Simulation summary

titanium aluminide in P4/mmm, randomly placed interstitial O atoms, 2.9 per 100 lattice sites | r²SCAN on PBEsol geometries | approximate percentage of the projected density of states at E<sub>F</sub> on Ti atoms: 98 % | approximate percentage of the projected density of states at E<sub>F</sub> on Al atoms: 2 % | approximate percentage of the projected density of states at E<sub>F</sub> on O atoms: 1 %
bare Si(100), with buckled dimers (p(2×2)), surface Si atom (bonded to 3 Si, and to In of the adsorbate; 0.2 Å below the adsorbate-free surface's top heavy atom; one of 2 alike) beside intact adsorbed InCl3, coverage 0.85 per nm² | PBEsol ΔSCF on r²SCAN+rVV10 geometries (remark: its lab check passed, but had no case like this; partly dissociated, with a bond stretched by over 18%; at best metastable, as a reacted form is lower) | Si 2p3/2 binding energy (referenced to the vacuum level of the adsorbate-free surface, calibrated to one measured line): 104.26 eV | E<sub>B</sub>(Si 2p3/2) − E<sub>B</sub>(substrate Si 2p3/2): -0.08 eV
gas-phase reaction Ge(iBu)4 → Ge(iBu)3 + iBu | a collision-limit estimate on ωB97M(2)//PBE0-D3(BJ) (remark: not checked against measurements) | log10 of the upper-bound first-order rate constant (s⁻¹) in the high-pressure limit at 200 °C: -14.5 | log10 of the upper-bound first-order rate constant (s⁻¹) in the high-pressure limit at 300 °C: -8.1 | log10 of the upper-bound first-order rate constant (s⁻¹) in the high-pressure limit at 400 °C: -3.5
gas-phase dissociation Y(vinyl)Cl2⁻ → Y(vinyl)Cl + Cl⁻ | ωB97M-V//ωB97X-D3(BJ) (remark: not checked against measurements) | fragmentation energy at 0 K: 2.82 eV
alpha-quartz silica, C<sub>O</sub> defect, charge -1, spin 1/2, about C1 symmetry, nucleus: Si with 3 O at 1.64 to 1.65 Å and 1 C at 1.74 Å, 1.74 Å from the atom with the most spin | r²SCAN on HSE06 geometries (remark: the isotropic part lacks core polarization) | A<sub>iso</sub>(²⁹Si): 50.1 MHz | silicon-29 dipolar hyperfine coupling constant (A∥ − A<sub>iso</sub>)/2: -3.71 MHz
HI/α-Al<sub>2</sub>O<sub>3</sub>(0001) adsorption system, fluorinated surface with 15.3 bridging fluorine atoms/nm², coverage 0.73 per nm², intact | r²SCAN+rVV10 | closest-contact distance between adsorbate H and surface F atoms not bonded to each other: 2.48 Å | largest I-H bond length change upon adsorption: 0.000 Å
free-standing HfO<sub>2</sub> slab (parent phase: monoclinic P21/c, orientation: (-111), cation layers: 5), at +1.5% biaxial strain, bare | r²SCAN+rVV10 (remark: not checked against measurements; the k-mesh can miss a band edge) | average bulk-based EA of the two surfaces: 2.60 eV
the reaction TaI5(g) + 13/4 SiH3CH3(g) → TaSi2(s) + 5/4 SiI4(g) + 13/4 H2(g) + 13/4 CH4(g) | optB88-vdW//rev-vdW-DF2 (remark: this method missed its lab check, putting depositions too far uphill) | reaction energy (electronic): -1.89 eV | Gibbs free energy of reaction at 200 °C and 1 bar partial pressure of each gas: -3.42 eV | Gibbs free energy of reaction at 300 °C and 1 bar partial pressure of each gas: -3.74 eV | Gibbs free energy of reaction at 400 °C and 1 bar partial pressure of each gas: -4.06 eV
amorphous phase of In-Ga-Zn-O with 5:1:6 cation stoichiometry, O atom (neighbours Zn at 1.91 Å (which has 4 O), Zn at 1.92 Å (3 O), In at 2.07 Å (5 O); 2.58 Å from the defect) at interstitial H (charge 0; as H on metal; nearest metals Zn at 1.7 Å, Zn at 1.8 Å, Ga at 2.9 Å, In at 3.0 Å and Zn at 3.1 Å) | LAK on r²SCAN geometries (remark: a learned potential made the glass; the structure isn't a minimum in HSE06; this form is never the stable one in HSE06) | oxygen-17 isotropic hyperfine coupling (HFC): -19.5 MHz | ¹⁷O hyperfine coupling A<sub>xx</sub> (smallest-magnitude principal value): -3.4 MHz | principal value of A(¹⁷O) with the second-largest magnitude: -3.5 MHz | ¹⁷O HFC tensor principal value of greatest magnitude: -51.8 MHz
TiN(100) (clean surface), surface Ti atom (bonded to 5 N, and to Cl of the adsorbate; 0.1 Å above the adsorbate-free surface's top heavy atom) beside reacted HCl (split into Cl (on Ti) and H (on Ti)), coverage 0.86 per nm² | r²SCAN ΔSCF on r²SCAN+rVV10 geometries (remark: its lab check passed, but had no case like this; other products may be lower) | E<sub>B</sub>(Ti 2p3/2) − E<sub>B</sub>(substrate Ti 2p3/2): 0.58 eV | Ti 2p3/2 initial-state shift vs. the substrate line: 0.66 eV | core-hole screening contribution to the Ti 2p3/2 BE shift relative to the substrate signal: -0.08 eV
a-InGaZnO<sub>4</sub>, O atom (bonded to 2 Ga and 2 Zn; to 2 Ga and 1 Zn without the defect; 3.10 Å from the defect) at an O vacancy holding two H (charge +2; as one H on metal and a hydroxyl; the missing O was bonded to 1 In, 1 Ga and 1 Zn; nearest metals Zn at 1.9 Å, Ga at 2.0 Å, In at 2.5 Å, Ga at 2.7 Å and Ga at 3.1 Å) | LAK on r²SCAN geometries (remark: such values missed their lab check; a learned potential made the glass) | C_Q(¹⁷O): 2.02 MHz
the gas-phase ligand exchange MoO2F2 + AlH(CH3)2 → MoH(O)2F + Al(CH3)2F | r²SCAN-D4//ωB97X-D3(BJ) (remark: not checked against measurements) | enthalpy of reaction at 298 K: -58.8 kJ/mol
e + SnOF → F + SnO+ + 2e (dissociative ionization, gas phase) | r²SCAN-D4//ωB97X-D3(BJ) (remark: not checked against measurements) | thermochemical threshold at 0 K: 12.75 eV
CCCCC on Ir(111) | optB88-vdW//rev-vdW-DF2 (remark: the same calculation in rev-vdW-DF2 missed its lab check) | formation energy relative to CH<sub>4</sub>(g) and H<sub>2</sub>(g): 8.95 eV
fluorinated bixbyite In2O3(111), with 3.4 F per nm², reaction In* + 3 F* + 3 HBr(g) → In vacancy + InBr3(g) + 3 HF(g) at a top In atom (originally bonded to 3 O and 3 F), 1.78 nm² cell | rev-vdW-DF2//r²SCAN+rVV10 (remark: r2SCAN+rVV10 missed its lab check on which materials etch) | net reaction energy per atom removed: 3.14 eV
H<sub>2</sub>* → 2 H* on Cl-precovered Mo(110) (8.9 Cl/nm²), 1.12 nm² cell | rev-vdW-DF2 (remark: this method missed its lab check on clean surfaces' barriers; the layer rearranges into a higher form than its reference, and a lower one may exist) | E<sub>a</sub> of the reverse step, with the products adsorbed apart as the reference: 0.92 eV
porous OSG (SiCOH) with CH3/Si = 2/3 (Si<sub>27</sub>C<sub>18</sub>O<sub>45</sub>H<sub>54</sub> cell), reaction Si-CH3 + HF → Si-F + CH4 of one molecule with one Si-CH3 bond, at one 1.84 Å bond picked as typical, with the attacked Si bonded to 3 O and 1 C, and the leaving C to 3 H and 1 Si at angles of 110°, 111° and 112° to the bond, before the molecule comes | r²SCAN+rVV10 (remark: the glass is a bond-switching model) | partial charge of the attacked silicon from Bader analysis: 3.16 e | leaving C Bader charge: -0.76 e
reaction Ru(Me-amd)2(CO)2(g) + Si2H6(g) → Ru(s) + 2 SiH3N(C(CH3)(NCH3))(CH3)(g) + 2 CO(g), Me-amd: N,N'-dimethylacetamidinate | r²SCAN+rVV10//rev-vdW-DF2 (remark: this method missed its lab check, putting depositions too far uphill) | reaction energy (electronic): 0.84 eV | Gibbs free energy of reaction at 200 °C and 1 bar partial pressure of each gas: -0.62 eV | Gibbs free energy of reaction at 300 °C and 1 bar partial pressure of each gas: -0.91 eV | Gibbs free energy of reaction at 400 °C and 1 bar partial pressure of each gas: -1.19 eV
gas-phase reaction BCl3(PH3) → BCl3 + PH3 | ωB97M-V//PBE0-D3(BJ) in PySCF (remark: this method missed its lab check) | BDE at 298 K: 20.4 kJ/mol
monoclinic (P21/c) ZrO2 with Y on 6.25% of the cation sites and compensating vacancies on 1.56% of the O sites, clamped to the polar phase's (001) plane at -1% biaxial strain, in its own lowest orientation, one quasi-random Zr30Y2O63 cell | LDA (remark: not checked against measurements) | mean static relative permittivity at constant strain: 18.5 | strain-clamped static relative permittivity normal to the film, longest cell axis out of plane and unique twofold axis in plane: 15.9 | mean high-frequency relative permittivity: 5.21 | lowest principal clamped static permittivity ε^S: 15.7 | second-largest principal static permittivity at constant strain: 19.3 | largest principal static relative permittivity ε^S: 20.4
scission of surface-bound CH<sub>3</sub>C(O)NC into surface-bound CH<sub>3</sub>CO and CN on Rh(111) | harmonic transition-state theory on RPBE//rev-vdW-DF2 | lg(k<sub>fwd</sub>/s⁻¹) at 200 °C: -1.2 | lg(k<sub>fwd</sub>/s⁻¹) at 300 °C: 1.1 | lg(k<sub>fwd</sub>/s⁻¹) at 400 °C: 2.8 | log10 k<sub>b</sub> (s⁻¹ per site, unit coverages) at 300 °C: 4.2
bare W(110), C atom (in C5H5Ru; bonded to H, 2 C and Ru; one of 5 alike) of the adsorbed product of the step RuCp2 → Ru(C5H5)* + C5H5*, coverage 0.88 per nm² | PBEsol ΔSCF on r²SCAN+rVV10 geometries (remark: not checked against measurements; the product may have lower forms) | vacuum-referenced C 1s binding-energy shift (work function of the adsorbate-free surface added) vs. C bonded to H, 2 C and Ru in gas-phase bis(cyclopentadienyl)ruthenium: -0.90 eV
PdAl(210) in P2<sub>1</sub>3, outer planes as cut: AlPd/Pd/Al/Al at depths of 0.0/0.2/0.3/0.4 Å | r²SCAN+rVV10//rev-vdW-DF2 (remark: not checked against measurements) | WF: 4.80 eV
isolated system of one neutral hydrogen atom and one neutral nickel atom, lowest electronic state found, head-on collision, by centre-of-mass energy | scalar-relativistic r²SCAN (remark: not checked against measurements) | distance of closest approach at 1 eV: 0.974 Å | distance of closest approach at 3 eV: 0.907 Å | distance of closest approach at 10 eV: 0.770 Å | distance of closest approach at 30 eV: 0.601 Å | distance of closest approach at 100 eV: 0.4196 Å | distance of closest approach at 300 eV: 0.2814 Å
4H-SiC in P63mc, hexagonal, erbium substituting for carbon, Wyckoff 2a site, 4-fold coordinated by Si, mean neighbour distance 1.89 Å | G₀W₀@r²SCAN + r²SCAN relaxation energies (remark: a charge may not be stable; an unsure finite-size correction; the host's gap may be too narrow; not converged with the cell's size; not checked against measurements; 4f levels left out) | (4+/5+) level relative to the valence band maximum: -0.04 eV
(0001) LaF<sub>3</sub> surface, ligand transfer F* + SiCl2(CH3)2 → Cl* + SiFCl(CH3)2, which hands Cl to a top La atom (originally bonded to 9 F), 1.33 nm² cell | ωB97M-V//r²SCAN+rVV10 (remark: r2SCAN+rVV10 missed its lab check on barriers; other bonds change too) | ΔE‡ relative to the adsorbed state: 0.61 eV | transition-state energy vs. reactants at infinite separation: -0.10 eV | reverse activation barrier relative to the adsorbed products: 1.35 eV | max_(i<j) (E<sub>j</sub> − E<sub>i</sub>) along the reaction path, including desorption: 0.83 eV
clean anatase TiO<sub>2</sub>(101) surface, reaction MoO2Cl2 → MoO2Cl* + Cl* (dissociative adsorption), 1.16 nm² cell | r²SCAN+rVV10 | Bader charge of the reacting Ti atom at the transition state: 2.33 e | Bader charge of the reacting O atom at the transition state: -1.19 e | Bader charge of the reacting Mo atom at the transition state: 2.57 e | Bader charge of the reacting Cl atom at the transition state: -0.57 e
the sublimation Al2I6(s) → Al2I6(g), molecular crystal, space group P21/c, 2 formula units per primitive cell | r²SCAN+rVV10//rev-vdW-DF2 (remark: the same calculation in rev-vdW-DF2 missed its lab check on differences between like compounds) | static sublimation energy without vibrational contributions: 110.8 kJ/mol | enthalpy of sublimation at 298 K: 105.9 kJ/mol
gaseous AlH(tBu), name: (tert-butyl)hydridoaluminium | binary-encounter-Bethe (BEB) theory on Hartree-Fock orbitals with an ωB97M-V threshold (remark: not checked against measurements) | Maxwellian electron-impact ionization rate coefficient at T<sub>e</sub> = 2 eV: 9.6e-16 m³/s | Maxwellian electron-impact ionization rate coefficient at T<sub>e</sub> = 3 eV: 5.1e-15 m³/s | Maxwellian electron-impact ionization rate coefficient at T<sub>e</sub> = 5 eV: 2.6e-14 m³/s | Maxwellian electron-impact ionization rate coefficient at T<sub>e</sub> = 10 eV: 1.2e-13 m³/s
amorphous phase of In-Ga-Zn-O with 2:1:3 cation stoichiometry, Zn atom (bonded to 4 O; 3.64 Å from the defect) at interstitial H (charge -1; as H on metal; nearest metals Zn at 1.7 Å, In at 2.0 Å, Zn at 3.0 Å, In at 3.0 Å and Zn at 3.5 Å) | r2SCAN (remark: such values missed their lab check; a learned potential made the glass; usually not the lowest form at this charge) | ⁶⁷Zn quadrupole coupling C_Q (eQV_zz/h): -27.4 MHz | asymmetry η<sub>Q</sub> of the quadrupole coupling tensor: 0.65
amorphous phase of In-Ga-Zn-O with 2:2:1 cation stoichiometry, Ga atom (bonded to 5 O; 2.78 Å from the defect) at interstitial H (charge -1; as H on metal; nearest metals In at 1.9 Å, In at 2.0 Å, Ga at 2.8 Å, Ga at 3.0 Å and In at 3.3 Å) | HSE06 on r²SCAN geometries (remark: such values missed their lab check; a learned potential made the glass; usually not the lowest form at this charge) | ⁷¹Ga quadrupolar coupling constant C_Q: 14.3 MHz
gas-phase dissociation AlMe(dmae) → Al(dmae) + CH3, dmae: 2-dimethylaminoethoxo | PBE0-D3(BJ)//ωB97X-D3(BJ) (remark: not checked against measurements) | dissociation energy at 0 K: 1.88 eV